When an O2_i molecule in a-In-Ga-Zn-O at an In:Ga:Zn atomic ratio of 3:1:2 is calculated with DD-PBE0 (remark: a learned potential made the glass; not checked against measurements, and a related check on crystals missed), the standard deviation over sites beside voids of the effective correlation energy U is 0.45 eV.